DFT results

Ru(chd)(CO)3 adsorbed on Ru(10-15) precovered with 5.9 O per nm², 1.69 nm² cell, chd: 1,3-cyclohexadiene by rev-vdW-DF2 (remark: this method missed its lab check on clean surfaces; a ligand is bound by another atom than usual; the layer rearranges into a higher form than its reference, and a lower one may exist; an adsorbed state may be short-lived; it may split as it lands; the search may have missed a lower arrangement of the layer; it binds differently on the clean surface) -> ΔΔE_ads vs. clean surface (positive = weaker binding) 1.86 eV